DFT results

r²SCAN+rVV10 run on SnP2Se6 (R3, no. 146) finished: vibrational Helmholtz free energy at 200 K = 7 meV atom⁻¹
r²SCAN+rVV10 run on CdInAsS (R3m, no. 160) finished: vibrational Helmholtz free energy at 200 K = 0.0 meV atom⁻¹